Calculated properties

Q: What does DFT (r2SCAN) give for Sc2CCl2 (R-3m) (temperature: 600, doping: 20)?
A: The transport effective mass of electrons for n = 10²⁰ cm⁻³ at 600 K is 0.70 m_e, the complexity factor (n-type, 10²⁰ carriers/cm³, 600 K) is 5.8, the best-axis power factor S²σ at optimal electron doping at 600 K for a relaxation time of 10 fs is 74.4 μW/(cm K²), the conductivity effective mass at a hole concentration of 10²⁰ cm⁻³ and 600 K is 2.19 m_e, the p-type Fermi surface complexity factor N_v*K* at 10²⁰ cm⁻³ and 600 K is 1.8 and the peak thermoelectric power factor (PF) for holes along the most favourable axis at 600 K with a constant relaxation time of 10 fs is 44.3 μW/(cm K²).